r2SCAN meta-GGA run on B4P2AsSb (Cm), (010) surface, 6.7 Å film finished: surface energy γ = 1.50 J/m^2